First-principles data

perovskite CaTiO3 with 1 Mg and 2 Nb both substituting for Ti per 8 formula units, lowest-energy configuration found, zero stress, space group P1, pseudocubic axes with a ≤ b ≤ c / r2SCAN+rVV10 (remark: not checked against measurements; includes local shifts around the defects) / site-averaged Ti polar displacement δa 0.021 angstrom / polar displacement parallel to b averaged over titanium sites 0.009 angstrom / mean Ti polar displacement ⟨uc⟩ 0.045 angstrom
perovskite phase of BaTiO3, (001) film coherently strained to LaNiO3, space group P4mm, pseudocubic axes with a ≤ b / GGA-PBEsol (remark: not checked against measurements) / site-averaged Ti polar displacement δa 0.000 angstrom / polar displacement parallel to b averaged over titanium sites 0.000 angstrom / mean Ti polar displacement ⟨uc⟩ 0.352 angstrom
BaTiO3 perovskite with 1 Ba→K and 1 Ti→Nb substitutions per 8 formula units, monoclinic Cm, one special quasirandom structure, stress-free, pseudocubic axes a ≤ b ≤ c / DFT-LDA (remark: not checked against measurements; includes local shifts around the defects) / site-averaged Ti polar displacement δa 0.077 angstrom / polar displacement parallel to b averaged over titanium sites 0.082 angstrom / mean Ti polar displacement ⟨uc⟩ 0.082 angstrom
SrTiO3 in the perovskite structure with 6 Ba and 6 Zr substituting for Sr and Ti, respectively, per 8 f.u., monoclinic Cm, one special quasirandom structure, stress-free, pseudocubic axes a ≤ b ≤ c / r2SCAN+rVV10 (remark: not checked against measurements; omits the quantum motion that keeps real SrTiO3 non-polar; includes local shifts around the defects) / site-averaged Ti polar displacement δa 0.034 angstrom / polar displacement parallel to b averaged over titanium sites 0.034 angstrom / mean Ti polar displacement ⟨uc⟩ 0.164 angstrom